First-principles data

HfO3Tl2 [#62]
functional: r²SCAN
atomic volume: 22 Å3/atom